Simulation summary

| compound | case | theory | remark | interband reflection probability of electrons |
|---|---|---|---|---|
| bare, step-free C11b WSi2(001) surface with Si as the terminating layer | (W) subsurface layer 1.29 Å below the top layer as cut, p(1×1) cell | r2SCAN | not checked against measurements | 0.00 |
| YSi(110)-Si (CrB prototype), flat clean surface | (Si) subsurface layer 0.60 Å below the top layer as cut, p(1×1) cell | r2SCAN | not checked against measurements | 0.04 |
| Al-terminated D513 Cu2Al3(0001) with a flat, clean surface | (Cu) subsurface layer 0.95 Å below the top layer as cut, p(1×1) cell | r2SCAN | not checked against measurements | 0.05 |
| IrAl(111)-Al (CsCl prototype), flat clean surface | (1×1) surface cell | r2SCAN | not checked against measurements | 0.00 |